r2SCAN with HSE06 band edges gives Ce at the Sn position (Ce_Sn) in tetragonal O4SnZn2 in #91 (remark: not checked against measurements) an only stable charge state of 0.00 e.
DD-RSH-CAM gives Y on Ga's site in Ga7AlAs8 in F-43m (an ordered alloy, on the 24g site with 4 As neighbours at a mean 2.46 Å) an only stable charge state of 0.00 e.
HSE06 predicts that Ca on Ge's site in α-GeSe in Pnma has an only stable charge state of 0.00 e.
HSE06 gives Y at the Al position (Y_Al) in tetragonal AlInP2 in #115 an only stable charge state of 0.00 e.